First-principles data

| formula | symmetry | theory | result |
|---|---|---|---|
| TlSrIO6 | P-31c | r²SCAN | nearest-neighbour bond length d(I–O) 1.89 Å; nearest-neighbour bond length d(Tl–O) 2.26 Å; nearest-neighbour bond length d(Sr–O) 2.54 Å |
| Ta₂PdS₅ | Cmcm, orthorhombic | r2SCAN+rVV10 | nearest-neighbour bond length d(Pd–S) 2.39 Å; nearest-neighbour bond length d(Ta–S) 2.45 Å |
| Co₃Si₂ | P-3m1, trigonal | r²SCAN | nearest-neighbour bond length d(Co–Si) 2.25 Å |
| ordered Ta₂.₅Nb₂.₅W | C2/m, monoclinic | r²SCAN | nearest-neighbour bond length d(Nb–W) 2.78 Å; nearest-neighbour bond length d(Ta–Nb) 2.79 Å; nearest-neighbour bond length d(Ta–W) 2.79 Å |
| Ag₃RhF₆ | Fmmm, orthorhombic | r²SCAN | nearest-neighbour bond length d(Rh–F) 1.97 Å; nearest-neighbour bond length d(Ag–F) 2.20 Å |
| TiNb₂V | P4/mmm, tetragonal | r²SCAN | nearest-neighbour bond length d(Nb–V) 2.75 Å; nearest-neighbour bond length d(Ti–Nb) 2.85 Å |
| Na₃NpPu₂Se₆ | C2/m, monoclinic | r2SCAN+rVV10 | nearest-neighbour bond length d(Pu–Se) 2.92 Å; nearest-neighbour bond length d(Np–Se) 2.93 Å; nearest-neighbour bond length d(Na–Se) 3.02 Å |
| AcOsAl₄Si₂ | P4/mmm, tetragonal | r²SCAN | nearest-neighbour Si–Si distance 2.38 Å; nearest-neighbour bond length d(Os–Al) 2.53 Å; nearest-neighbour bond length d(Ac–Si) 3.25 Å |